Simulation summary

When B substituting for Si (site 4 of 5) in Ge7Si5 [P3m1] (1 in 15) is calculated with DFT-r2SCAN, the cell parameter a is 3.879 Å, the unit cell dimension c is 19.35 Å, the average distance from the dopant site to its 4 nearest neighbors is 2.116 Å and the volumetric strain based on volume per atom is -2.468 %.

When Sb at the Se position (Sb_Se) in WVS₂Se₂ [P6̄m2] (1 in 8) is calculated with PBE+D3(BJ), the cell parameter a is 3.180 Å, the unit cell dimension c is 12.60 Å, the average distance from the dopant site to its 3 nearest neighbors is 2.779 Å and the volumetric strain based on volume per atom is 0.769 %.

When the point defect Hf<sub>Ti</sub> (site 1 of 3) in TiMoN<sub>2</sub> [P-6] (11.1% Hf) is calculated with DFT-PBEsol, the cell parameter a is 5.079 Å, the unit cell dimension c is 5.562 Å, the average distance from the dopant site to its 6 nearest neighbors is 2.142 Å and the volumetric strain based on volume per atom is 1.372 %.

We ran DFT-PBE on Hf<sub>2</sub>ZrTiO<sub>8</sub> [P-42m] and found that its cell parameter a is 5.079 Å and its unit cell dimension c is 5.092 Å.